YSeF in R-3m was studied in r2SCAN meta-GGA, where its electrons per atom (filled shells, Y 4d) equals 1.4, its band centre from the valence band top (filled shells, Y 4d) equals -3.33 eV, its electrons per atom (filled shells, Se 4p) equals 4.7, its band centre from the valence band top (filled shells, Se 4p) equals -1.83 eV, its electrons per atom (filled shells, F 2p) equals 5.6 and its band centre from the valence band top (filled shells, F 2p) equals -5.29 eV. Within r2SCAN meta-GGA, Zn7P10 in Fdd2 is found to have an electrons per atom (filled shells, Zn 3d) of 10, a band centre from the valence band top (filled shells, Zn 3d) of -6.82 eV, an electrons per atom (filled shells, P 3p) of 4.0 and a band centre from the valence band top (filled shells, P 3p) of -3.35 eV. C18H32N8O2 in P-1 was studied in r²SCAN+rVV10, where its electrons per atom (filled shells, N 2p) equals 3.4 and its band centre from the valence band top (filled shells, N 2p) equals -4.06 eV. HfTaN in C2/m was studied in r2SCAN meta-GGA, where its electrons per atom (filled shells, Hf 5d) equals 2.8, its band centre from the Fermi level (filled shells, Hf 5d) equals -2.90 eV, its electrons per atom (filled shells, Ta 5d) equals 3.6, its band centre from the Fermi level (filled shells, Ta 5d) equals -2.86 eV, its electrons per atom (filled shells, N 2p) equals 4.1 and its band centre from the Fermi level (filled shells, N 2p) equals -6.24 eV.